DFT results

According to MACE-MPA-0 (machine-learned potential), ordered Mg0.4Zn0.6O (Imm2) (-3% biaxial strain in the (001) plane) has a volume per atom of 12.1 Å³ per atom.